Crystal, Space group, Case, Theory, Lowest zone-center optical phonon frequency (negative if imaginary) [cm^-1]
InLiPCl, "R3m, no. 160", at 2 gigapascals, PBE+D3(BJ), 34.52
Zr3Si3N8, "R3, no. 146", -, PET-OMat-S (machine-learned potential), 106.0